Calculated properties

compound; system; functional; remark; Hirshfeld-partitioned net spin moment on the supported cluster [μB]
5-atom Mo cluster on the β-Si3N4(10-10) surface with NH2 and NH groups at 4.5 and 4.5 per nm², respectively; most stable isomer lying flat on the surface; r2SCAN+rVV10; the flat form isn't level; 0.1